DFT results

GGA-PBEsol run on Y3PtAuAgIn3 (P3), neutral interstitial indium, 27-atom cell finished: N(E) within ~0.4 eV of EF = 0.364 states/eV per atom
HSE run on ordered PbS0.5Te0.5 (P1), substitutional phosphorus impurity at the sulfur site (site 2 of 3), 1 in 6 finished: theoretical maximum gap around the Fermi energy = 0.575 eV, theoretical HOMO-LUMO energy gap ΔEHL = 0.000 eV
GGA-PBEsol run on Ta5Nb6Pd (Immm), neutral vacant niobium site (next to 1 Pd and 7 Ta), 24-atom cell, from the pure elements (remark: doubtful: it relaxed to a cell whose proportions differ from the given one's by over 8%) finished: defect formation enthalpy ΔHf = 3.4 eV
HSE run on Sr2InNbO6 (P21/c), (010) surface, 5.8 Å film finished: average nearest-neighbour interatomic distance = 2.020 Å, z_max − z_min of the slab's atomic positions = 4.840 Å, minimum nearest-neighbour distance = 1.823 Å
HSE run on ordered In0.375Ga0.125Al0.5Sb0.875As0.125 (Pm) finished: theoretical density = 4.937 g/cc, average nearest-neighbour interatomic distance = 2.644 Å, cell length a = 7.657 Å, unit-cell parameter b = 4.419 Å, lattice parameter c = 14.63 Å, angle between the a and c axes of the conventional cell = 100.0 deg
PET-OMat-S (machine-learned potential) run on Ti2Nb2CN3 (P4mm) (remark: without LO-TO splitting) finished: top zone-centre optical mode = 589 cm⁻¹
HSE run on Ti3Au4Al (I4/mmm) (remark: doubtful: it includes the strain energy of another functional's geometry) finished: ΔHf = -0.4 eV/atom
GGA-PBEsol run on FeTeO3F(001) slab (P21/c), 6.2 Å film (remark: not the ground state) finished: net magnetization = 0.8 μB per atom